According to PBEsol+D3, K2CdBrCl3 [Cm, No. 8] (remark: doubtful: it includes the strain energy of another functional's geometry) has a formation energy from the elements of -1.7 eV/atom.

According to rVV10, Sr2ZnNi3Si4N2 [C222, No. 21] (remark: doubtful: it includes the strain energy of another functional's geometry) has a formation energy from the elements of -0.7 eV/atom.

According to DFT-r2SCAN, BaAg2SiS4 [I222] has an average volume per atom of 23 Å³ per atom.

According to DD-RSH-CAM, Sr2P2O7 [C2/m, No. 12] has a computed lowest direct band-gap energy E_dir of 9.752 eV.

According to HISS, InCl2Br [C2/m] (+4.5% shear strain between [010] and [001]) has a computed bandgap energy of 4.9 eV.

According to DFT-r2SCAN, Cs3Ga3SbAs2H3 [R3, No. 146] has an average volume per atom of 26 Å³ per atom.

At the DFT-r2SCAN level, LaPdGe2Si [I4mm] (+1% biaxial strain in the (100) plane) shows a minimum optical phonon frequency ω_min at the Γ point (imaginary modes negative) of 89.96 cm^-1.

At the rev-vdW-DF2 level, MgV2Se4 [C2/m] shows a density of states N(E) averaged over approximately EF ± 0.2 eV of 0.563 states/eV per atom.

According to DFT-PBEsol, ZrGeO4 [Cmmm, No. 65] has an effective mass of electrons of 0.37 m_e.

At the HISS level, SeO2 [P42/mbc, No. 135] (-3% biaxial strain parallel to (001), zero out-of-plane strain) shows a computed bandgap energy of 5.8 eV.

At the r2SCAN+rVV10 level, PbCO2Cl [C2/m, No. 12] shows an average volume per atom of 16 Å³ per atom.

At the DFT-PBEsol level, CaAlInO4 [P21/m] shows an average volume per atom of 12 Å³ per atom.

At the DFT (LDA) level, MgZn3Se3Te [Amm2, No. 38] (+3% biaxial strain parallel to (001), zero out-of-plane strain) shows a strain-induced change in total energy of 16.68 meV per atom and an average in-plane stress (σxx + σyy)/2 (tensile > 0) of 3.447 GPa.

According to TPSS, AuB [I4/mmm, No. 139] has a density of states N(E) averaged over approximately EF ± 0.2 eV of 0.262 states/eV per atom and a mean magnitude of the group velocity on the Fermi surface of 10.19 10⁵ m/s.

According to vdW-DF2, Hf5ZrO3 [P31m, No. 157] has a formation energy from the elements of -1.9 eV/atom.

According to DFT-r2SCAN, HfMo2VC4 [P4/mmm, No. 123] has an average volume per atom of 11 Å³ per atom.

According to DFT (LDA), CaSr3S4 [P4/mmm, No. 123] (+3% (100) biaxial strain) has an average volume per atom of 26 Å³ per atom.

At the MS0 level, TaRu4Al3 [P4/mmm, No. 123] shows a formation energy from the elements of -0.8 eV/atom.

According to DFT-PBEsol, HgMg5S3Se3 [P3m1] has a minimum optical phonon frequency ω_min at the Γ point (imaginary modes negative) of 22.44 cm^-1.

At the DFT-r2SCAN level, CdHg3STe3 [Amm2, No. 38] (remark: without LO-TO splitting) shows an ω_max(Γ) of 212 cm^-1.

According to r2SCAN+SOC, In3BN3P [P3m1, No. 156] (-1% (11-20) biaxial strain) has an average volume per atom of 15 Å³ per atom.

According to DFT-HSE06, Hf2WPd [Cmmm, No. 65] has an average volume per atom of 18 Å³ per atom.

At the r2SCAN+rVV10 level, TiMo5 [Cmmm, No. 65] (lattice fixed to that of VMo5) shows a density of states N(E) averaged over approximately EF ± 0.2 eV of 0.430 states/eV per atom.

At the PET-OMAD-S+D3(BJ) (machine-learned potential) level, 2H-WS2 [P63/mmc] (+3% uniaxial strain along [11-20]) shows a strain-induced change in total energy of 10.80 meV per atom and a uniaxial tensile stress (negative in compression) of 6.921 GPa.